CsS2 in I-42d | r²SCAN+rVV10 | mean Bader charge (Cs): 0.82 e | mean Bader charge (S): -0.41 e
Fe2Cu13Ge2S16 in P-43m | r²SCAN | site moments (Fe): 3.25 μB
Rh2PtK2O6 in C2/m | r²SCAN | distance to the next valence band: 0.23 eV
ZnTi3 in Pm-3n | r²SCAN | bulk modulus: 115 GPa
PtRhY2 in Amm2 | r²SCAN | electrons per atom (filled shells, Y 4d): 1.9 | band centre from the Fermi level (filled shells, Y 4d): -2.57 eV | electrons per atom (filled shells, Rh 4d): 8.5 | band centre from the Fermi level (filled shells, Rh 4d): -2.17 eV | electrons per atom (filled shells, Pt 5d): 9.0 | band centre from the Fermi level (filled shells, Pt 5d): -3.61 eV
Al4CuPt3Ca2 in P-4m2 | r²SCAN | mean Bader basin volume (Ca): 13.6 Å³ | mean Bader basin volume (Pt): 35.3 Å³ | mean Bader basin volume (Cu): 19.9 Å³ | mean Bader basin volume (Al): 8.0 Å³
BiPd3Sr2Sb4 in P-4m2 | r²SCAN+rVV10 | absorption of a small sphere in water (400 to 700 nm): 16 μm²/μm³ | absorption of a small sphere in water (700 to 1350 nm): 7.4 μm²/μm³
Ba2CuGe3 in Fmmm | r²SCAN | states at the Fermi level per eV per atom of its element (Ba 5d): 0.18 | states at the Fermi level per eV per atom of its element (Cu 3d): 0.026 | states at the Fermi level per eV per atom of its element (Ge 4s): 0.005 | states at the Fermi level per eV per atom of its element (Ge 4p): 0.14
C5H3BrO2 in Pna21 | r²SCAN+rVV10 | energy above hull: 316 meV/atom | cohesive energy: 5.04 eV/atom | density: 2.21 g/cm³
VS2 in P-6m2 | r²SCAN+rVV10 | mean Bader charge (V): 1.52 e | mean Bader charge (S): -0.76 e
Hf3Mn2Au in P4/mmm | r²SCAN with spin–orbit coupling | orbital moments (spins along c, Mn): -0.036 μB | orbital moments (spins along a, Mn): -0.027 μB
InAgBa2 in P21/m | r²SCAN | elastic constant (C46): -0.3 GPa